Calculated properties

TiSi$_2$ in Cmcm, #63, Si randomly substituted for Ti, Ti-site fraction 36%, overall site fraction 12.1/100
functional: GGA-PBEsol
remark: the lattice partly rebuilt itself on relaxing; not fully relaxed
typical nearest-neighbour Ti–Ti separation: 3.36 Å
typical shortest Ti–Si distance for each Ti atom: 2.55 Å
typical nearest-neighbour Si–Si separation: 2.41 Å

gas-phase dissociation V(OiPr)⁻ → V⁻ + OiPr
functional: ωB97M-V//ωB97X-D3(BJ)
remark: not checked against measurements
energy of dissociation at 0 K: 4.12 eV

amorphous In-Zn oxide (In:Zn = 1:1), O atom (bonded to 2 In and 2 Zn at 2.04 to 2.25 Å), defect-free, quenched sample 2
functional: r2SCAN with semicore states
remark: such values missed their lab check; a learned potential made the glass
nuclear quadrupole coupling constant C_Q of ¹⁷O: -2.81 MHz

an O vacancy with added H near the interface of Si4O5N2 on Si(001), 0.3 Å into the amorphous Si4O5N2 from interface 1
functional: TASK
remark: one site in one model; the same calculation in HSE06 missed its lab check
thermodynamic transition level ε(+1/0) relative to the Si valence band maximum: 0.50 eV